Calculated properties

rev-vdW-DF2 gives the reaction Al(CH3)* → Al* + CH3* on Al-terminated γ-TiAl(110) precovered with 11.0 C per nm² (1.37 nm² cell) (remark: the layer has a lower arrangement that the search missed; the saddle has no imaginary mode on a rigid slab; the surface itself rearranges; counts from the reactant's rearranged layer; may include a further rebuilding of the surface) a r(Al···C) of the scissile bond in the transition structure of 3.35 angstrom and a zero-point energy contribution to the forward activation barrier of -0.03 eV.
rev-vdW-DF2 gives the reaction Al(CH3)2Cl* → Al(CH3)Cl* + CH3* on Al/Ni-terminated NiAl(110) precovered with 2.4 dmap per nm² (1.64 nm² cell, dmap: 1-dimethylamino-2-propoxide) (remark: the layer has a lower arrangement that the search missed; the barrier may be too high, as the path starts above the reactants' lowest state; the layer rearranges into a higher form than its reference, and a lower one may exist) a r(Al···C) of the scissile bond in the transition structure of 2.81 angstrom, a transition-state imaginary-mode wavenumber with immobile slab atoms, sign dropped of 18 cm^-1, a Bader charge on the adsorbate in the transition state (net) of -0.11 e and a zero-point energy contribution to the forward activation barrier of -0.01 eV.
rev-vdW-DF2 gives the reaction Al(C2H5)3* → Al(C2H5)2* + C2H5* on Al-terminated Al3Ti(110) precovered with 17.1 Al per nm² (1.4 nm² cell) (remark: the surface itself rearranges) a r(Al···C) of the scissile bond in the transition structure of 3.08 angstrom, a transition-state imaginary-mode wavenumber with immobile slab atoms, sign dropped of 41 cm^-1, a Bader charge on the adsorbate in the transition state (net) of -0.33 e and a zero-point energy contribution to the forward activation barrier of 0.01 eV.
rev-vdW-DF2 gives breakdown of Al(CH₃)₃* into Al(CH₃)₂* and CH₃* on an Mo(110) surface carrying a preadsorbed Cl layer of 5.3 atoms per nm² (lateral cell area: 1.12 nm²) (remark: the layer rearranges into a higher form than its reference, and a lower one may exist) a r(Al···C) of the scissile bond in the transition structure of 2.66 angstrom, a transition-state imaginary-mode wavenumber with immobile slab atoms, sign dropped of 118 cm^-1, a Bader charge on the adsorbate in the transition state (net) of -0.14 e and a zero-point energy contribution to the forward activation barrier of -0.01 eV.
rev-vdW-DF2 predicts that the reaction Al(CH3)3* → Al(CH3)2* + CH3* on Ru(10-15) precovered with 7.4 CH3 per nm² (1.35 nm² cell) (remark: the layer rearranges into a higher form than its reference, and a lower one may exist) has a r(Al···C) of the scissile bond in the transition structure of 2.76 angstrom, a transition-state imaginary-mode wavenumber with immobile slab atoms, sign dropped of 42 cm^-1, a Bader charge on the adsorbate in the transition state (net) of 0.53 e and a zero-point energy contribution to the forward activation barrier of 0.00 eV.
rev-vdW-DF2 gives Al(CH₃)₃* → Al(CH₃)₂* + CH₃* on the (111) face of Al₃Sc, Al/Sc-terminated, with 5.2 I nm⁻² preadsorbed (lateral cell area: 1.16 nm²) (remark: the layer rearranges into a higher form than its reference, and a lower one may exist) a r(Al···C) of the scissile bond in the transition structure of 2.86 angstrom, a transition-state imaginary-mode wavenumber with immobile slab atoms, sign dropped of 75 cm^-1, a Bader charge on the adsorbate in the transition state (net) of -0.69 e and a zero-point energy contribution to the forward activation barrier of 0.02 eV.
rev-vdW-DF2 predicts that the elementary step Al(CH₃)₃* ⟶ Al(CH₃)₂* + CH₃* on Al₃Ta(110) (Al termination) precovered with 8.6 CH₃/nm² (lateral cell area: 1.4 nm²) (remark: the layer has a lower arrangement that the search missed; the surface itself rearranges; the layer rearranges into a lower form than its reference) has a r(Al···C) of the scissile bond in the transition structure of 2.32 angstrom, a transition-state imaginary-mode wavenumber with immobile slab atoms, sign dropped of 82 cm^-1 and a zero-point energy contribution to the forward activation barrier of 0.02 eV.
rev-vdW-DF2 predicts that surface reaction Al(CH₃)BrCl* → AlBrCl* + CH₃* over Al-terminated D0_23-ZrAl₃(110) has a r(Al···C) of the scissile bond in the transition structure of 2.58 angstrom, a transition-state imaginary-mode wavenumber with immobile slab atoms, sign dropped of 109 cm^-1, a Bader charge on the adsorbate in the transition state (net) of -1.35 e and a zero-point energy contribution to the forward activation barrier of -0.01 eV.
rev-vdW-DF2 predicts that the reaction Al(CH3CH(CH2)CH3)(Cp)* → Al(CH3CH(CH2)CH3)* + (Cp)* on Al/Cu-terminated θ-CuAl2(101) has a r(Al···C) of the scissile bond in the transition structure of 2.88 angstrom, a transition-state imaginary-mode wavenumber with immobile slab atoms, sign dropped of 85 cm^-1, a Bader charge on the adsorbate in the transition state (net) of -0.05 e and a zero-point energy contribution to the forward activation barrier of -0.01 eV.